Computed values

Cs2NiCl6 [Fm-3m] | HSE | calculated smallest valence-to-conduction band separation at the same k-point 1.90 eV
F<sub>6</sub>K<sub>2</sub>LiSc [#123] | r2SCAN0 | calculated smallest valence-to-conduction band separation at the same k-point 8.58 eV | density 3.01 g/cm^3 | decomposition energy ΔE<sub>d</sub> (compound minus competing phases) 61 meV atom⁻¹